First-principles data

r2SCAN+rVV10 gives Cl8Cu2Ga2Se7 [C2/c] a mean Bader basin volume (Cu) of 14.2 Å³, a mean Bader basin volume (Ga) of 10.8 Å³, a mean Bader basin volume (Se) of 28.4 Å³ and a mean Bader basin volume (Cl) of 31.7 Å³.